DFT results

Within CCSD(T) embedded in RPA+, P migration by the interstitial mechanism in BN (zinc-blende, charge -1) (remark: The r2SCAN search in the smaller supercell gave a path whose top lies 0.3 eV above this path's highest saddle in that same cell; this method missed its lab check) is found to have an E$_m$ (3D) of 5.69 eV.